DFT results

Within r²SCAN+rVV10, antipolar o-HfO₂ (Pbca) (pinned to the (101) surface mesh of the polar phase at +1% biaxial strain, own lowest-energy film orientation) is found to have an effective coordination number of Hf of 6.9, an average bond length of Hf of 2.142 Å, an effective coordination number of O of 3.5 and an average bond length of O of 2.140 Å.